{"formula": "InGa₄BP₆", "sg": "P1, triclinic", "case": "neutral phosphorus monovacancy (site 6 of 6), 24-atom host supercell, chemical potentials taken from the elemental phases", "xc": "r²SCAN", "E_form [eV]": 1.77}
{"formula": "Pb₇S₂Se₅", "sg": "C2/m, monoclinic", "case": "neutral selenium monovacancy (site 1 of 3), 42-atom host supercell, chemical potentials taken from the elemental phases", "xc": "PET-OMAD-S (machine-learned potential)", "E_form [eV]": 2.10}
{"formula": "NaIrPb₂O₆", "sg": "R3, rhombohedral", "case": "neutral interstitial hydrogen, 40-atom host supercell, chemical potentials taken from the elemental phases", "xc": "PET-OMat-S (machine-learned potential)", "E_form [eV]": -0.77}
{"formula": "CsH₄AlO₂F₄", "sg": "C2/c, monoclinic", "case": "neutral fluorine monovacancy (site 1 of 2), 24-atom host supercell, chemical potentials taken from the elemental phases", "xc": "optPBE-vdW", "remark": "doubtful: it includes the strain energy of another functional's geometry", "E_form [eV]": 6.66}
{"formula": "ordered ZnS₀.₁Te₀.₉", "sg": "P1, triclinic", "case": "neutral tellurium monovacancy (site 6 of 9), 40-atom host supercell, chemical potentials taken from the elemental phases", "xc": "GGA-PBEsol", "E_form [eV]": 2.97}
{"formula": "Ca3Pd2", "sg": "P4/mbm", "case": "neutral N interstitial, 30-atom cell, Pd-rich", "xc": "r²SCAN+D3(BJ)-ATM", "E_form [eV]": -1.73}
{"formula": "IrCo₆Pt", "sg": "P6̄m2, hexagonal", "case": "neutral cobalt monovacancy (site 1 of 2), 24-atom host supercell, chemical potentials taken from the elemental phases", "xc": "HSE", "remark": "doubtful: it includes the strain energy of another functional's geometry", "E_form [eV]": 0.76}
{"formula": "YRh₅SnP₂", "sg": "P4/mmm, tetragonal", "case": "neutral rhodium antisite on the tin site, 36-atom host supercell, chemical potentials taken from the elemental phases", "xc": "r²SCAN", "E_form [eV]": 2.85}